Computed values

We ran r2SCAN+D4 on NaLiCdO2 in P3m1 ((11-20) plane strained biaxially by +3%) and found that its static dielectric constant is 10.4.
When CdMgS2 in Pmn2_1 (-1.2% [001] uniaxial strain) is calculated with r2SCAN, the static dielectric constant is 7.5.
When Ba2PtSe in P4/mmm is calculated with PBEsol (remark: doubtful), the static dielectric constant is 20.7.
When Cs4HFBr2 in P2/m is calculated with r2SCAN, the static dielectric constant is 7.2.
When wurtzite GaP (pressure: 1 GPa) is calculated with PBEsol+D4, the static dielectric constant is 11.9. In experiments on GaP (zincblende, F-43m) at ambient pressure, the static permittivity is 11.1 (298 K).
When YScO2H2 in P-4m2 is calculated with r2SCAN, the static dielectric constant is 20.1.
When BeZnCd4S6 in Cm is calculated with PBEsol, the static dielectric constant is 9.4.
When CsO in Cmce (+0.75% uniaxial strain along [010]) is calculated with r2SCAN, the static dielectric constant is 8.6.
We ran PBEsol on Ba2GeO4 in I4/mmm and found that its static dielectric constant is 27.0.
We ran PBEsol on Ba3SiSe4O in R3m and found that its static dielectric constant is 13.3.
We ran PBEsol on Al5C3N in P6_3mc ((10-10) plane strained biaxially by +1.5%) and found that its static dielectric constant is 15.8.
When orthorhombic LaGaO3 in Pnma (+1.5% biaxial strain in the (001) plane, other dimensions held) is calculated with PBEsol, the static dielectric constant is 29.6. Experiment gives unstrained LaGaO3 (perovskite, Pnma) a static permittivity of 25 (298 K).
We ran r2SCAN on BeZn3Te4 in P-4m2 ((100) plane strained biaxially by -2.4%) and found that its static dielectric constant is 9.7.
We ran r2SCAN on NaGeCl3 in R3c and found that its static dielectric constant is 4.7.
When Be3Zn2O5 in R3m is calculated with PBEsol, the static dielectric constant is 9.5.
We ran r2SCAN on Ga3BP4 in R3m (+2% uniaxial strain along [0001], other dimensions held) (remark: doubtful) and found that its static dielectric constant is 11.3.
We ran r2SCAN on Ba2SrCaO4 in P2/m and found that its static dielectric constant is 37.7.
When Zn2SnS4 in I-4 is calculated with PBEsol, the static dielectric constant is 10.0.
When Pb2TeCl2 in P-3m1 is calculated with PBEsol, the static dielectric constant is 50.2.
When Ba3HfSnPbO9 in P3m1 is calculated with r2SCAN, the static dielectric constant is 26.3.
We ran PBEsol on Co2P2SeS in P2_1 and found that its static dielectric constant is 28.8.
We ran r2SCAN on Cd2SnSiP4 in I-4 and found that its static dielectric constant is 12.9.
When CsCuCdS2 in Cmme is calculated with r2SCAN, the static dielectric constant is 10.8.
We ran r2SCAN on Y2LuAlO6 in R-3 ((10-10) plane strained biaxially by +1%) and found that its static dielectric constant is 18.1.